DFT results

According to r²SCAN+rVV10, Cu₂MnTi₆V₆ (space group Fmmm) (remark: doubtful: it includes the strain energy of another functional's geometry) has a Ti₂V₂Mn–Ti₂V₂Cu mixing energy (I4/mmm endmembers as reference) of 2.802 meV/atom.